DFT results

Calculations on a surface Si atom (bonded to 3 Si, and to Hf of the adsorbate; 0.2 Å below the adsorbate-free surface's top heavy atom; one of 2 alike) beside reacted HfCl4 (split into Cl2Hf (on Si) and 2 × Cl (on Si)) on bare Si(100) slab with p(2×2) dimer buckling (coverage 0.85 per nm²) with HSE06 ΔSCF on r²SCAN+rVV10 geometries (remark: its lab check passed, but had no case like this; other products may be lower) yield a core-level Si 2p3/2 binding energy (from the vacuum level of the adsorbate-free surface, calibrated to one measured line) of 104.01 eV and a core-level Si 2p3/2 binding-energy shift (relative to the substrate's own line) of -0.28 eV.
Calculations on a surface Si atom (bonded to 3 O, and to F of the adsorbate; 2.3 Å below the adsorbate-free surface's top heavy atom) beside reacted WF6 (split into CH3F5W (with CH3 from the slab, with no bond to the surface) and F (on Si)) on α-cristobalite SiO<sub>2</sub>(101) slab with 4.9 Si-bound CH<sub>3</sub> per nm² of surface (coverage 0.61 per nm²) with r²SCAN ΔSCF on r²SCAN+rVV10 geometries (remark: its lab check passed, but had no case like this; other products may be lower) yield a core-level Si 2p3/2 binding energy (from the vacuum level of the adsorbate-free surface, calibrated to one measured line) of 108.17 eV, a core-level Si 2p3/2 binding-energy shift (relative to the substrate's own line) of 0.70 eV, an initial-state part of the Si 2p3/2 shift (relative to the substrate's own line) of 0.50 eV and a final-state (screening) part of the Si 2p3/2 shift (relative to the substrate's own line) of 0.20 eV.